{"compound": "bare wurtzite ZnO(10-10)", "system": "Si atom (in Cl3Si; bonded to 3 Cl, and to Zn of the surface) of the adsorbed product of the step SiCl3* → SiCl2* + Cl* (earlier: Si2Cl6 dissociates at its bond to SiCl3; SiCl3 = trichlorosilyl), coverage 0.75 per nm²", "method": "HSE06 ΔSCF on r²SCAN+rVV10 geometries", "remark": "its lab check passed, but had no case like this; the product may have lower forms", "E_B(Si 2p3/2) (adsorbate-free surface E_vac = 0, calibrated to one experimental line) [eV]": 107.12}
{"compound": "bare Pt(111)", "system": "Si atom (in Cl3Si; bonded to 3 Cl, and to Pt of the surface) of the adsorbed product of the step SiCl4 → SiCl3* + Cl*, coverage 0.94 per nm²", "method": "RPBE ΔSCF on r²SCAN+rVV10 geometries", "remark": "its lab check passed, but had no case like this; the program warned about the relaxation's electronic state; the product may have lower forms", "BE(Si 2p3/2) relative to the Fermi edge with single-line experimental calibration [eV]": 101.34}
{"compound": "bare β-Si3N4(0001)", "system": "surface Si atom (bonded to 3 N, and to Cl of the adsorbate; 0.3 Å below the adsorbate-free surface's top heavy atom; Si-N 1.61 to 1.75 Å, Si-adsorbate Cl 2.24 Å; one of 2 alike) beside intact adsorbed TaCl5, coverage 0.67 per nm²", "method": "r²SCAN ΔSCF on r²SCAN+rVV10 geometries", "remark": "its lab check passed, but had no case like this; the surface is metastable, as it has a lower form; partly dissociated, with a bond stretched by over 18%", "E_B(Si 2p3/2) (adsorbate-free surface E_vac = 0, calibrated to one experimental line) [eV]": 106.99, "XPS chemical shift of Si 2p3/2 from the substrate component [eV]": 0.19, "initial-state contribution to the substrate-referenced silicon 2p3/2 binding-energy shift [eV]": 0.25, "final-state contribution to the Si 2p3/2 core-level shift relative to the substrate peak [eV]": -0.06}
{"compound": "Si(100)-(2×1), with one OH and one H on each dimer, and every OH on the same side of the row", "system": "surface Si atom (bonded to 3 Si, and to F of the adsorbate; 2.9 Å below the adsorbate-free surface's top heavy atom) beside reacted SF4 (split into F2S (with no bond to the surface) and 2 × F (on Si)), coverage 0.85 per nm²", "method": "r²SCAN ΔSCF on r²SCAN+rVV10 geometries", "remark": "its lab check passed, but had no case like this; the surface is metastable, as it has a lower form; other products may be lower", "E_B(Si 2p3/2) (adsorbate-free surface E_vac = 0, calibrated to one experimental line) [eV]": 104.59, "XPS chemical shift of Si 2p3/2 from the substrate component [eV]": 1.02, "initial-state contribution to the substrate-referenced silicon 2p3/2 binding-energy shift [eV]": 0.66, "final-state contribution to the Si 2p3/2 core-level shift relative to the substrate peak [eV]": 0.36}
{"compound": "pristine monoclinic HfO₂(001)", "system": "Si atom (bonded to 3 Cl and Si, and to 2 O of the surface) of intact adsorbed Si2Cl6, at a coverage of 0.95/nm²", "method": "HSE06 ΔSCF on r²SCAN+rVV10 geometries", "remark": "its lab check passed, but had no case like this; the surface is metastable, as it has a lower form; at best metastable, as a reacted form is lower", "E_B(Si 2p3/2) (adsorbate-free surface E_vac = 0, calibrated to one experimental line) [eV]": 107.85}
{"compound": "bare NiSi(010), in the setting Pnma, whose b is the shortest axis", "system": "surface Si atom (bonded to 4 Ni and Si, and to Zr of the adsorbate; 0.2 Å above the adsorbate-free surface's top heavy atom) beside intact adsorbed ZrCp(NMe2)3, coverage 0.44 per nm²", "method": "PBEsol ΔSCF on r²SCAN+rVV10 geometries", "remark": "its lab check passed, but had no case like this; the thin slab distorts; the surface is metastable, as it has a lower form; partly dissociated, with a bond stretched by over 18%", "BE(Si 2p3/2) relative to the Fermi edge with single-line experimental calibration [eV]": 99.07, "XPS chemical shift of Si 2p3/2 from the substrate component [eV]": -0.69}
{"compound": "bare, unpassivated (100) TiN", "system": "Si atom (bonded to 3 H and Cl, and to N of the surface) of intact adsorbed SiH3Cl, at a coverage of 0.86/nm²", "method": "PBEsol ΔSCF on r²SCAN+rVV10 geometries", "remark": "its lab check passed, but had no case like this; at best metastable, as a reacted form is lower", "BE(Si 2p3/2) relative to the Fermi edge with single-line experimental calibration [eV]": 101.85}
{"compound": "α-cristobalite SiO2(101) with 4.9 NH2 per nm²", "system": "surface Si atom (bonded to 3 O, and to O of the adsorbate; 1.5 Å below the adsorbate-free surface's top heavy atom) beside reacted atomic O (turned into H2NO (with NH2 from the slab, on Si)), coverage 0.61 per nm²", "method": "HSE06 ΔSCF on r²SCAN+rVV10 geometries", "remark": "its lab check passed, but had no case like this; one of several forms of this termination; the surface is metastable, as it has a lower form; other products may be lower", "E_B(Si 2p3/2) (adsorbate-free surface E_vac = 0, calibrated to one experimental line) [eV]": 107.06, "XPS chemical shift of Si 2p3/2 from the substrate component [eV]": 0.03}
{"compound": "clean (100) surface of germanium with p(2×2) ordering of buckled dimers", "system": "Si atom (in Cl5Si2; bonded to 2 Cl and Si, and to Ge of the surface) of reacted Si2Cl6 (split into Cl5Si2 (on Ge) and Cl (on Ge)), at a coverage of 0.78/nm²", "method": "r²SCAN ΔSCF on r²SCAN+rVV10 geometries", "remark": "its lab check passed, but had no case like this; other products may be lower", "E_B(Si 2p3/2) (adsorbate-free surface E_vac = 0, calibrated to one experimental line) [eV]": 106.41}
{"compound": "dimerized (100) surface of Si₀.₅Ge₀.₅ with (2×1) periodicity and one hydrogen atom adsorbed on each dimer atom", "system": "surface Si atom (bonded to 3 Ge, and to Mg of the adsorbate; 0.1 Å above the adsorbate-free surface's top heavy atom) beside the adsorbed product of the step Si-H* + MgCp2 → Si-Mg(C5H5)* + CpH, at a coverage of 0.82/nm²", "method": "HSE06 ΔSCF on r²SCAN+rVV10 geometries", "remark": "its lab check passed, but had no case like this; one random arrangement of the alloy; the product may have lower forms", "E_B(Si 2p3/2) (adsorbate-free surface E_vac = 0, calibrated to one experimental line) [eV]": 103.71, "XPS chemical shift of Si 2p3/2 from the substrate component [eV]": -0.29}
{"compound": "bare CoSi₂(111) slab whose topmost trilayer is Si–Co–Si", "system": "surface Si atom (bonded to 3 Co and 3 Si, and to Cl of the adsorbate; 0.1 Å below the adsorbate-free surface's top heavy atom; one of 2 alike) beside reacted NbCl5 (split into Cl3Nb (on Co and Si) and 2 × Cl (on Si)), at a coverage of 0.91/nm²", "method": "PBEsol ΔSCF on r²SCAN+rVV10 geometries", "remark": "its lab check passed, but had no case like this; other products may be lower", "BE(Si 2p3/2) relative to the Fermi edge with single-line experimental calibration [eV]": 99.87, "XPS chemical shift of Si 2p3/2 from the substrate component [eV]": 0.30}
{"compound": "bare, unpassivated (101̄0) GaN", "system": "Si atom (in Cl4Si2; bonded to 2 Cl and Si, and to N of the surface; one of 2 alike) of reacted Si2Cl6 (split into Cl4Si2 (on Ga and N) and 2 × Cl (on Ga)), at a coverage of 1.01/nm²", "method": "PBEsol ΔSCF on r²SCAN+rVV10 geometries", "remark": "its lab check passed, but had no case like this; other products may be lower", "E_B(Si 2p3/2) (adsorbate-free surface E_vac = 0, calibrated to one experimental line) [eV]": 107.39}